With r2SCAN on HSE06 geometries, we obtain for substitutional tellurium in diamond cubic Si (space group Fd-3m) (+1 charge state, S = 1/2, nearly tetrahedral (Td) symmetry) (remark: probably depends on the cell's size; sensitive to the k-mesh) a summed spin population Σρ(Si) of 0.99 electrons and a summed spin population Σρ(Te) of 0.01 electrons.